Computed values

According to r2SCAN meta-GGA, HfTaPt₄ [#65] (remark: doubtful: the cell and its end members may not have kept one structure) has a mixing enthalpy with respect to I4/mmm HfPt₂ and I4/mmm TaPt₂ of -16.49 meV atom⁻¹.